Computed values

cubic ZnTe, -1% biaxial strain parallel to (001) | r2SCAN+D3(BJ) | theoretical minimum direct energy gap: 1.977 eV [observed: unstrained ZnTe (F-43m): band gap = 2.26 eV (298 K)]
rhombohedral In₅Cl₉ (No. 167), +2.4% biaxial strain parallel to (0001) | LAK | theoretical minimum direct energy gap: 3.308 eV
rhombohedral ordered In₀.₅Ga₀.₅S (No. 160) | GW (G₀W₀@PBE) | theoretical minimum direct energy gap: 1.869 eV
monoclinic ScYSi₂O₇ (No. 5) | GGA-PBE | theoretical minimum direct energy gap: 4.821 eV
tetragonal CaIn₂Te₄ (No. 82) | HSE | theoretical minimum direct energy gap: 2.067 eV
trigonal MgCd₂S₂Se (No. 156), -2.4% biaxial strain parallel to (112̄0) | GW (G₀W₀@PBE) | theoretical minimum direct energy gap: 1.955 eV
Cd3S2Se (P3m1) | GGA-PBE | theoretical minimum direct energy gap: 0.604 eV
cubic BaZrO3 (Pm-3m), -1% biaxial strain in the (110) plane | GW (G₀W₀@LDA) | theoretical minimum direct energy gap: 5.046 eV [observed: unstrained BaZrO3 (cubic perovskite, Pm-3m): smallest direct gap = 5.3 eV (Γ-Γ)]